First-principles data

| Formula | Space group | Case | Method | Electron affinity (EA) [eV] |
|---|---|---|---|---|
| Ce2N2Se | P-3m1 | (11-20) surface, 5.8 Å film | r²SCAN | 3.12 |